Calculated properties

* LaNi3Au2 (space group P6/mmm): r2SCAN plasma frequency 3.37 eV, √⟨v_F²⟩ 3.27 ×10⁵ m/s, resistivity–mean free path product (ρλ) 16.2 ×10⁻¹⁶ Ω m², minimum plasma frequency 2.91 eV, plasma frequency along the direction where it is highest 4.14 eV, product of bulk resistivity and mean free path (ρ_0λ) along the optimal axis 12.4 ×10⁻¹⁶ Ω m²